Computed values

[r2SCAN] ZnIn2SnP4 (I-4): hole mass in the heaviest direction = 0.45 mₑ, holes' distance to the next band at their edge = 0.00 eV, holes' least distance to the next band, among the states near their edge = 0.00 eV, distance from the holes' edge to the other spin's = 0.00 eV